[PBEsol (partly with r²SCAN force constants) + T-matrix and Boltzmann transport] 4H-carborundum, P_i center, 4H host, orientation-averaged, defect in the +1 charge state, scattering by free electrons and holes omitted (remark: the same calculation in r2SCAN missed its lab check on dopants that give free carriers; the defect's scattering is probably a little low; rough, as it's largely extrapolated to long waves; from a small supercell, whose images affect the defect strongly): lattice part of the thermal conductivity at 300 K with 1 × 10²¹ defects per cm³ = 56.1 W m-1 K-1